Calculated properties

With the relaxation of a second structure type (r²SCAN+rVV10), we obtain for hexagonal BiHgRb in P63/mmc, No. 194 a DFT energy gap shift ΔEg on adopting the C1_b (half-Heusler) structure of 0.00 eV and a volume difference of the half-Heusler phase relative to the original structure of -6.8 %. With the relaxation of a second structure type (r²SCAN+rVV10), we obtain for hexagonal HgRbSb in P63/mmc, No. 194 a DFT energy gap shift ΔEg on adopting the C1_b (half-Heusler) structure of 0.00 eV and a volume difference of the half-Heusler phase relative to the original structure of -5.5 %.